DFT results

Y6TeSe2S3 in C2/m; r²SCAN; E_form -2.06 eV/atom
Y8Mg in Fmmm; r²SCAN; bare plasma frequency ω_pl 1.77 eV; root mean square (RMS) electron velocity on the Fermi surface 2.02 ×10⁵ m/s; resistivity–mean free path product (ρλ) 34.5 ×10⁻¹⁶ Ω m²; smallest intraband plasma frequency 1.58 eV; highest plasma frequency ω_p in any direction 2.08 eV; product of bulk resistivity and mean free path (ρ_0λ) along the optimal axis 25.7 ×10⁻¹⁶ Ω m²